With r²SCAN+rVV10, we obtain for VSeBr (C2/m, #12) an average volume per atom of 23.3 Å^3/atom.

Calculations on Rb₃ScCr₂Se₆ (C2/m, #12) with r²SCAN+rVV10 yield a barycentre of the filled part of the Se 4p band referenced to the valence band edge E_v of -2.25 eV.

Calculations on Ce2YTiN5 (Cmc21) with r2SCAN yield an E_hull of 81 meV per atom, a crystal binding energy relative to isolated atoms of 6.16 eV/atom and a crystallographic density D_x of 6.19 g/cm3.

Calculations on NaBiMnCl₆ (P-31c, #163) with r²SCAN+U+rVV10 yield an avg. spin mag. moment per Mn (own + induced) of 5 Bohr magnetons.

With HSE06, we obtain for BaSrZnS3 (Pnma) a calculated E_gap of 3.12 eV.

With r²SCAN+rVV10, we obtain for Sr₆AuAs₂N (P2₁/c, #14) a calculated electronic band gap E_g with SOC included of 0.00 eV.

Calculations on Fr2RbEuCl6 (R-3m) with r²SCAN+rVV10 shifted to the HSE06 gap yield a n_⊥c (λ = 589 nm) of 1.63 and a refractive index along the c axis at 589 nm of 1.62.

With r2SCAN, we obtain for CaYSe2F (P4/nmm) a second-order elastic constant C11 of 119 GPa, a second-order elastic constant C12 of 36.2 GPa, a second-order elastic constant C13 of 40.5 GPa, a second-order elastic constant C33 of 94.7 GPa, a second-order elastic constant C44 of 2.4 GPa and a second-order elastic constant C66 of 47.1 GPa.

With r2SCAN, we obtain for NiPt2Au (P4/mmm) a local magnetic moment on Ni of 1.11 Bohr magnetons and a local magnetic moment on Pt of 0.31 Bohr magnetons.

With r²SCAN+rVV10, we obtain for Tl2CaPaS4 (P2/m) a Tl 6s contribution to N(E_F) in states per eV per Tl atom of 0.002, a Tl 6p contribution to N(E_F) in states per eV per Tl atom of 0.060, a Ca 3d contribution to N(E_F) in states per eV per Ca atom of 0.091, a Pa 6d contribution to N(E_F) in states per eV per Pa atom of 0.16, a Pa 5f contribution to N(E_F) in states per eV per Pa atom of 1.30 and a S 3p contribution to N(E_F) in states per eV per S atom of 0.025.

Calculations on C₁₆H₁₅ClN₂O₆ (P-1, #2) with r²SCAN+rVV10 yield an average volume per atom of 9.5 Å^3/atom.

With r2SCAN, we obtain for YSc₂Ga₆ (P6/mmm, #191) a Ga 4p PDOS per atom integrated over occupied states of 2.3 and an occupied Ga 4p band center relative to the Fermi level of -3.47 eV.